Simulation summary

a-InGaZnO (In:Ga:Zn = 1:4:1), In atom (bonded to 6 O; 3.69 Å from the defect) at an O vacancy (charge 0; the missing O was bonded to 1 In, 2 Ga and 1 Zn; nearest metals Ga at 1.5 Å, Zn at 1.7 Å, Ga at 2.3 Å, In at 2.3 Å and Ga at 3.5 Å)
functional: r2SCAN
remark: such values missed their lab check, which had only other elements; a learned potential made the glass
QCC C_Q for In-115: -303 MHz
quadrupolar asymmetry: 0.53

amorphous In-Zn oxide (In:Zn = 2:1), In atom (bonded to 6 O; 3.98 Å from the defect) at two interstitial H from a split H2 (charge 0; as one H on metal and a hydroxyl; the metals nearest to either H are Zn at 1.8 Å, In at 2.0 Å, Zn at 2.5 Å, In at 2.6 Å and In at 2.6 Å)
functional: r2SCAN
remark: such values missed their lab check, which had only other elements; a learned potential made the glass; the sign means little, as η is near 1
QCC C_Q for In-115: -156 MHz
quadrupolar asymmetry: 0.97

a-InGaZnO4 (cooling rate 3 K/ps), In atom (bonded to 5 O and 1 H; to 6 O without the defect; 1.94 Å from the defect) at an O vacancy holding one H (charge +1; as H on metal; the missing O was bonded to 2 In and 2 Zn; nearest metals Zn at 1.9 Å, In at 2.0 Å, Zn at 2.3 Å, In at 2.4 Å and Ga at 3.4 Å)
functional: r2SCAN
remark: such values missed their lab check, which had only other elements; a learned potential made the glass
QCC C_Q for In-115: 185 MHz
quadrupolar asymmetry: 0.19

a-InGaZnO (In:Ga:Zn = 1:2:1), In atom (bonded to 6 O; to 7 O without the defect; 2.33 Å from the defect) at an O vacancy (charge 0; the missing O was bonded to 1 In and 2 Ga; nearest metals Ga at 1.5 Å, Ga at 1.6 Å, In at 2.3 Å, Zn at 2.9 Å and Zn at 2.9 Å)
functional: LAK on r2SCAN geometries
remark: such values missed their lab check, which had only other elements; a learned potential made the glass
QCC C_Q for In-115: -138 MHz

indium gallium oxide (amorphous, 2 In per 1 Ga), In atom (bonded to 5 O at 2.04 to 2.28 Å), quenched structure 8, no defects
functional: HSE06 on r2SCAN geometries
remark: such values missed their lab check, which had only other elements; a learned potential made the glass
QCC C_Q for In-115: -197 MHz

a-InGaZnO (In:Ga:Zn = 5:1:6), In atom (bonded to 7 O; 3.95 Å from the defect) at an O vacancy with one H 2.5 Å away (charge -1; as H on metal; the missing O was bonded to 3 In; the metals nearest to the vacant site are In at 1.9 Å, In at 2.2 Å, In at 2.4 Å, In at 2.5 Å and Ga at 3.6 Å)
functional: r2SCAN
remark: such values missed their lab check, which had only other elements; a learned potential made the glass; it may ionize in a larger cell; metals trap two of the electrons, and in HSE06 such forms are almost never as stable as charge +1; includes a lasting rearrangement of the glass
QCC C_Q for In-115: -173 MHz
quadrupolar asymmetry: 0.78

indium gallium oxide (amorphous, 3 In per 1 Ga), In atom (with a share of the trapped electrons; neighbours O at 2.09, 2.15, 2.16 and 2.27 Å; nearest metal In at 2.87 Å; 1.8 Å from the defect) at an O vacancy (charge 0; the missing O was bonded to 3 In and 1 Ga; nearest metals In at 1.8 Å, In at 2.0 Å, Ga at 2.1 Å, In at 2.7 Å and Ga at 3.7 Å)
functional: HSE06 on r2SCAN geometries
remark: such values missed their lab check, which had only other elements; a learned potential made the glass; it may ionize in a larger cell
QCC C_Q for In-115: 169 MHz
quadrupolar asymmetry: 0.78

indium gallium oxide (amorphous, 1 In per 5 Ga), In atom (bonded to 6 O; 2.77 Å from the defect) at an O vacancy (charge 0; the missing O was bonded to 2 In and 2 Ga; nearest metals Ga at 1.0 Å, Ga at 2.2 Å, In at 2.2 Å, In at 2.8 Å and Ga at 3.2 Å)
functional: HSE06 on r2SCAN geometries
remark: such values missed their lab check, which had only other elements; a learned potential made the glass
QCC C_Q for In-115: -208 MHz

indium zinc oxide (amorphous, 1 In per 1 Zn), In atom (bonded to 5 O; to 6 O without the defect; 2.06 Å from the defect) at an O vacancy (charge 0; the missing O was bonded to 2 In and 2 Zn; nearest metals Zn at 1.7 Å, In at 1.8 Å, In at 2.1 Å, Zn at 2.3 Å and Zn at 3.0 Å)
functional: LAK on r2SCAN geometries
remark: such values missed their lab check, which had only other elements; a learned potential made the glass; the sign means little, as η is near 1
QCC C_Q for In-115: -113 MHz

amorphous In-Ga-Zn oxide (In:Ga:Zn = 2:3:1), In atom (bonded to 6 O at 2.13 to 2.37 Å), defect-free, quenched sample 8
functional: r2SCAN
remark: such values missed their lab check, which had only other elements; a learned potential made the glass
QCC C_Q for In-115: 167 MHz
quadrupolar asymmetry: 0.48

indium zinc oxide (amorphous, 5 In per 1 Zn), In atom (bonded to 5 O; 2.69 Å from the defect) at an O vacancy holding two H (charge +2; as one H on metal and a hydroxyl; the missing O was bonded to 2 In and 1 Zn; nearest metals Zn at 1.9 Å, In at 2.3 Å, In at 2.5 Å, Zn at 2.7 Å and In at 3.4 Å)
functional: HSE06 on r2SCAN geometries
remark: such values missed their lab check, which had only other elements; a learned potential made the glass
QCC C_Q for In-115: 311 MHz

a-InGaZnO (In:Ga:Zn = 5:1:3), In atom (bonded to 5 O at 2.03 to 2.33 Å), quenched structure 5, no defects
functional: HSE06 on r2SCAN geometries
remark: such values missed their lab check, which had only other elements; a learned potential made the glass
QCC C_Q for In-115: 258 MHz